Pb3SnSeTe3 (P4/mmm, tetragonal) by SevenNet-0 (machine-learned potential) (remark: without LO-TO splitting) -> highest phonon wavenumber at q = 0 (without LO–TO splitting) 112 cm^-1